[r2SCAN+rVV10] I4/mmm NbPd3(001) on Cmcm AgCuS(010) (remark: this method failed a lab check: work of separation): work of separation = 3.07 J/m²
[r2SCAN+rVV10] film of cubic Nb3Pt (100) on orthorhombic perovskite NaMgF3 (101) (remark: this method failed a lab check: work of separation): work of separation = 1.40 J/m²
[DFT (r2SCAN)] substitutional Bi on the Ge/Si site at the NiSi0.5Ge0.5(10-1)/Si0.5Ge0.5(111) interface, 1.88×10¹⁴ per cm² (remark: an idealized interface; this method failed its lab check): energy relative to the main interface site (in place of Ge, in the first atomic layer of NiSi0.5Ge0.5) = 0.00 eV, energy relative to the main interface site (in place of Ge, in the interface) = 0.11 eV, energy relative to the main interface site (in place of Ge, in the interior of NiSi0.5Ge0.5) = 1.00 eV
[r2SCAN+rVV10] TiN(001) on Y2Si2O7(110) (thortveitite structure): spacing = 2.11 Å
[r2SCAN+rVV10] bilayer Pt2TlSe3: work of separation = 0.471 J/m², shear stiffness = 36.1 GPa/nm, gap between the layers' outermost nuclei = 1.732 Å
[r2SCAN with hybrid band edges] amorphous Ge0.9Mg0.1O1.9 in contact with Ga2AsP (remark: a learned potential made the glass; this method failed its lab check): electron barrier = -0.108 eV, hole barrier = 4.573 eV
[r2SCAN+rVV10] film of WC-type MoP (10-11) on orthorhombic LaOS (111) (remark: this method failed a lab check: work of separation): work of separation = 1.52 J/m²
[hybrid DFT (HSE06)] cubic InAs (110) on top of tetragonal CuInSe2 (110): valence offset (film less substrate) = 0.23 eV
[hybrid DFT (HSE06)] Al(001)/Si(001) interface with C on the Si site, 1.69×10¹⁴ per cm² (remark: an idealized interface; the same calculation in r2SCAN failed its lab check): electron barrier = 0.86 eV, hole barrier = 0.29 eV
[DFT (r2SCAN)] amorphous Al2O3 with a crystalline TaAlC2 overlayer, with 7 O/nm² at the interface (remark: a learned potential made the glass; this method failed its lab check): effective work function = 4.191 eV
[DFT (r2SCAN)] amorphous SiO2 with a CaIn overlayer (remark: a learned potential made the glass): effective work function = 2.996 eV, work function of the parted electrode = 2.657 eV
[r2SCAN+rVV10] film of hexagonal Ru (10-10) on tetragonal SnF4 (001) (remark: this method failed a lab check: work of separation): work of separation = 0.78 J/m²